barium bismuth iron sulfide (Ba$_2$BiFeS$_5$) [Pnma] by r²SCAN+rVV10 => constant-volume specific heat (Cv, 298 K) 0.299 J g⁻¹ K⁻¹
chalcopyrite MgGeAs$_2$ by r²SCAN => constant-volume specific heat (Cv, 298 K) 0.372 J g⁻¹ K⁻¹
holmium tantalum oxide (Ho$_3$TaO$_7$) [C222$_1$] by r²SCAN => constant-volume specific heat (Cv, 298 K) 0.275 J g⁻¹ K⁻¹
calcite LuBO$_3$ [R-3c] by r²SCAN => constant-volume specific heat (Cv, 298 K) 0.346 J g⁻¹ K⁻¹
ordered Mg$_{0.25}$Zn$_{0.75}$S [I-42m] by r²SCAN => constant-volume specific heat (Cv, 298 K) 0.512 J g⁻¹ K⁻¹
Cd$_3$SiO$_5$ [P4/nmm] by r²SCAN => constant-volume specific heat (Cv, 298 K) 0.388 J g⁻¹ K⁻¹
strontium lanthanum tantalum nitride (SrLa$_2$Ta$_2$N$_6$) [I4/mmm] by r²SCAN => constant-volume specific heat (Cv, 298 K) 0.273 J g⁻¹ K⁻¹
KHCO3 [P21/c] by r²SCAN+rVV10 => constant-volume specific heat (Cv, 298 K) 0.849 J g⁻¹ K⁻¹
strontium zirconium selenide (SrZrSe$_3$) [Pnma] by r²SCAN+rVV10 => constant-volume specific heat (Cv, 298 K) 0.288 J g⁻¹ K⁻¹
cesium thallium bromide (CsTlBr$_4$) [P2$_1$2$_1$2$_1$] by r²SCAN+rVV10 => constant-volume specific heat (Cv, 298 K) 0.223 J g⁻¹ K⁻¹
yttrium copper selenide (YCuSe$_2$) [C2/m] by r²SCAN => constant-volume specific heat (Cv, 298 K) 0.309 J g⁻¹ K⁻¹
LaMn2O5 [Pbam] by r²SCAN+U => constant-volume specific heat (Cv, 298 K) 0.459 J g⁻¹ K⁻¹
ScCuOS [R-3m] by r²SCAN => constant-volume specific heat (Cv, 298 K) 0.549 J g⁻¹ K⁻¹
AlKAs$_2$O$_7$ [P-1] by r²SCAN => constant-volume specific heat (Cv, 298 K) 0.595 J g⁻¹ K⁻¹
cesium gold fluoride (CsAuF$_4$) [Immm] by r²SCAN => constant-volume specific heat (Cv, 298 K) 0.319 J g⁻¹ K⁻¹
ordered GeTe$_{0.75}$Se$_{0.25}$ [R3m] by r²SCAN+rVV10 => constant-volume specific heat (Cv, 298 K) 0.258 J g⁻¹ K⁻¹